Computed values

AlGaSb2 (P-4m2, tetragonal), substitutional Cd on the Al site, atomically ordered alloy / r2SCAN+rVV10 / Bader charge of the Cd atom (defect charge -1) 0.28 e